Computed values

Formula	Space group	Case	Theory	Remark	Result
low-density non-crystalline InGaZnO4 (mass density 5.24 g/cm³)	-	O atom (bonded to 1 In, 1 Ga and 1 Zn; 2.07 Å from the defect) at an O vacancy holding two H (charge +2; as one H on metal and a hydroxyl; the missing O was bonded to 2 Ga and 2 Zn; nearest metals Ga at 1.8 Å, Ga at 1.9 Å, Zn at 2.6 Å, Zn at 3.4 Å and Zn at 3.6 Å)	r2SCAN	not checked against measurements; a learned potential made the glass; includes a lasting rearrangement of the glass; without the cell's charged background, about 0.2 eV higher per unit of positive charge; with the core hole its sign may differ	initial-state O 1s binding-energy shift (relative to its element's mean in the defect-free film) -0.31 eV; initial-state O 1s binding-energy shift (relative to the same atom without the defect) 0.03 eV
bare Ru(0001)	-	tricarbonyl(2,3-dimethylbutadiene)ruthenium adsorbed on a full inhibitor layer of acetic acid (bound by AcOH → C2H3O2* + ½ H2; 7.6 per nm²), less one molecule per cell,, 1.57 nm² cell	optB88-vdW//r²SCAN+rVV10	not checked against measurements	molecular adsorption energy (negative if bound) -0.64 eV
Mo(110) (clean surface)	-	MoO2Cl2 adsorbed on a full inhibitor layer of 1,3-dimethylimidazol-2-ylidene (bound by IMe → C5H7N2* + ½ H2; 2.6 per nm²), in-plane cell area 1.54 nm², pressure of the gas 10 Pa	transition-state theory on optB88-vdW//r²SCAN+rVV10	not checked against measurements; the inhibitors move aside, over an unknown barrier; with estimated vibrations	log10 of the equilibrium fractional coverage by the intact molecule, ignoring reactions (400 °C) -3.4
α-cristobalite SiO2(101) surface with 4.9 single silanol groups per nm²	-	band of the antisymmetric Hf-O stretch of OH bonded to Hf (one mode per cell) at the reacting site before the step Hf-O-H* + SiH3(NiPr2) → Hf-O-SiH3* + HNiPr2 (earlier: HfCl4 binds at O-H and loses Cl as HCl, then H2O replaces the grafted group's Cl with OH, releasing HCl (three times)), A_cell = 1.6 nm²	PBEsol	not checked against measurements; less sure, as it couples to atoms that were held; rough, from few k-points	infrared intensity (per cell, summed over both in-plane directions) 250 km/mol
the gas-phase dissociative ionization e⁻ + CHBrI → CBrI + H⁺ + 2 e⁻	-	-	PBE0-D3(BJ)//ωB97X-D3(BJ)	not checked against measurements	thermochemical threshold energy at 0 K 17.53 eV
wurtzite GaN with Y on 33.3% of the cation sites	-	stress-free, one quasi-random Ga32Y16N48 cell	r2SCAN	not checked against measurements	static permittivity perpendicular to c (at fixed strain) 11.66; static permittivity along c (at fixed strain) 15.17
bixbyite In2O3	Ia-3	Zr migration by the vacancy mechanism, path: the lowest for long-range travel, on In's site, paired with a vacancy of In, charge -2	PBEsol	a rival form or path lies close; not checked against measurements	migration volume (positive if pressure raises the barrier) -3.9 Å³; slope of the migration barrier with tensile biaxial strain in the (001) plane (minimum over orientations) -94 meV/%; slope of the migration barrier with tensile biaxial strain in the (001) plane (maximum over orientations) 149 meV/%; slope of the migration barrier with tensile strain under uniaxial stress along [110] (minimum over orientations) -62 meV/%; slope of the migration barrier with tensile strain under uniaxial stress along [110] (maximum over orientations) 111 meV/%
gas-phase reaction SiBr → Si + Br	-	-	a collision-limit estimate on CCSD(T)//PBE0-D3(BJ)	not checked against measurements	log10 of an upper bound on the high-pressure rate constant in s⁻¹ (200 °C) -24.1; log10 of an upper bound on the high-pressure rate constant in s⁻¹ (300 °C) -17.3; log10 of an upper bound on the high-pressure rate constant in s⁻¹ (400 °C) -12.5
isolated neutral Ru–Sn diatomic system	-	lowest electronic state found, head-on collision, vs. center-of-mass energy	scalar-relativistic r²SCAN	not checked against measurements	distance of closest approach (at 1 eV) 1.922 Å; distance of closest approach (at 3 eV) 1.849 Å; distance of closest approach (at 10 eV) 1.693 Å; distance of closest approach (at 30 eV) 1.481 Å; distance of closest approach (at 100 eV) 1.210 Å; distance of closest approach (at 300 eV) 0.952 Å
single O dopant replacing a host atom 2.1 Å under the Cu(111) surface	-	structural relaxation displaces oxygen from the site	BEEF-vdW on rescaled rev-vdW-DF2 geometries	the same calculation in rev-vdW-DF2 missed its lab check on pure metals	substitution energy (O taken from gaseous H2O minus H2, Cu returned to solid Cu) 2.48 eV; segregation energy (from the like site 4.1 Å deep, negative if this site is favored) -0.06 eV
layered hexagonal (held flat) Al0.67Sc0.33N with La on 2.08% of the cation sites	-	stress-free, one quasi-random Al31Sc16LaN48 cell	PBEsol	not checked against measurements	energy relative to the wurtzite phase 65.3 meV per formula unit
ferromagnetic Ni(100) with one Ni atom at a depth of 5.2 Å replaced by Ti	-	-	RPBE on rescaled rev-vdW-DF2 geometries	the same calculation in rev-vdW-DF2 missed its lab check on pure metals	substitution energy (Ti taken from solid Ti, Ni returned to ferromagnetic solid Ni) -1.42 eV